Calculated properties

formula & space group & case & method & remark & result \\
\hline
SiC & #186 & (0001) cleavage, wurtzite, cleaved between planes 1.90 Å apart, Si-terminated on one face and C-terminated on the other & DFT (r2SCAN) & - & rigid decohesion energy at an opening of 0.15 Å 0.292 J/m^2; rigid decohesion energy at an opening of 0.3 Å 0.955 J/m^2; rigid decohesion energy at an opening of 0.45 Å 1.774 J/m^2; rigid decohesion energy at an opening of 0.53 Å 2.233 J/m^2; rigid decohesion energy at an opening of 0.6 Å 2.635 J/m^2; rigid decohesion energy at an opening of 0.8 Å 3.744 J/m^2 \\
the aqueous cleavage of the Ti-O bond of TiF3-OSi(OH)3 (a cluster model of a silicate of Ti) by F⁻ & - & 3 further explicit waters, etchant at 1 mol/L, a path on which the metal first binds the new group & LC-ωPBE-D3(BJ)/SMD//B3LYP-D4 & this method missed its lab check; the change with temperature is unreliable; the metal has fewer neighbors than in many solids, so may react far more easily than its film; the metal may hold too few waters; ωB97M-V's barriers on metals are below measured ones; forms with a further bridge, which can be much lower, were left out & base-10 logarithm of the per-bond Eyring rate in s⁻¹ at 80 °C and an etchant concentration of 1 mol L⁻¹ 7.0 \\
monoclinic HfO$_2$(001) hydroxylated to 7.6 bridged OH groups/nm² & - & Ta atom (in C8H24N4Ta; bonded to 4 N, and to 3 O of the surface) of the adsorbed product of the step O-H* + Ta(NMe2)5 → O-Ta(NMe2)4* + HNMe2, areal coverage of 0.95 per square nanometer & r²SCAN ΔSCF on r²SCAN+rVV10 geometries & its lab check passed, but had no case like this; its calibration, in a metal, may not carry over; the product may have lower forms; less sure for a transition metal in a compound & binding energy E$_b$ of the tantalum 4f7/2 level with respect to the vacuum level of the surface without adsorbates (calibrated to one measured line) 30.44 eV \\
Zn-doped m-Hf$_{0.5}$Zr$_{0.5}$O$_2$ (P21/c), 3.12 cat% Zn, with 1.56% compensating O vacancies & - & in-plane lattice fixed to the polar phase's (111) plane at -2% biaxial strain, most stable orientation of this phase, one Zr$_{16}$Hf$_{15}$ZnO$_{63}$ special quasirandom structure & DFT (r2SCAN) & not checked against measurements; the monoclinic phase is strongly distorted & total energy relative to the ferroelectric orthorhombic (Pca2_1) film -5.3 meV per formula unit \\
free-standing rock-salt (Fm-3m) MgO(100) slab with 7 cation layers & - & 3×3, bare, 1 Be for Mg per cell (79 Å²), dopants in the topmost cation layer & LDA on r²SCAN+rVV10 geometries & the same calculation in r2SCAN+rVV10 missed its lab check & Be segregation energy from the middle of the slab, negative values favourable -0.230 eV per Be \\
non-crystalline In-Zn oxide of metal composition In:Zn = 1:3 & - & H atom (neighbours In at 1.84 Å (which has 3 O), In at 1.87 Å (4 O); nearest O at 2.58 and 2.62 Å) at an O vacancy holding two H (charge 0; as two H on metals; the missing O was bonded to 3 In and 1 Zn; nearest metals In at 1.7 Å, Zn at 2.3 Å, In at 2.4 Å, In at 2.7 Å and In at 3.6 Å) & LAK on r²SCAN geometries & such values missed their lab check, which had only other elements; a learned potential made the glass & ²H quadrupole coupling constant C_Q 0.071 MHz; η$_Q$ 0.28 \\
(101)-oriented alpha-cristobalite SiO$_2$ with a silanol number of 4.9 OH/nm2 (all single silanols) & - & reaction O-AlMeCl* + H2O2 → O-AlCl(OMe)* + H2O (oxidant's insertion; following O-H* + AlMe2Cl → O-AlMeCl* + CH4; the grafted Al is bonded to one O and one OH of the surface), 1.63 nm² supercell & HSE06-D3(BJ)//r²SCAN+rVV10 & - & calculated E$_{LUMO}$ − E$_{HOMO}$ of the thin slab before the step (surface states counted) 6.39 eV; highest occupied orbital energy E$_{HOMO}$ of the unreacted slab (vacuum level at zero) -7.99 eV; lowest unoccupied orbital energy of the unreacted slab on the vacuum scale -1.60 eV; calculated post-reaction bandgap of the thin slab with surface states included and any volatile product desorbed 5.99 eV; E$_{HOMO}$ − E$_{vac}$ of the slab after the reaction step with any gaseous product removed -7.66 eV; lowest unoccupied energy level of the product slab with respect to vacuum, without any gaseous by-product -1.67 eV \\
added Mn atom in a-SiCN:H (H content 39 at.%) & - & in charge state 0, mean value across supercells & HSE06 on r²SCAN geometries & not checked against measurements; the glass is a bond-switching model; a lower path may be missing & E$_m$ for migration 10 Å away from the lowest-energy site 2.84 eV \\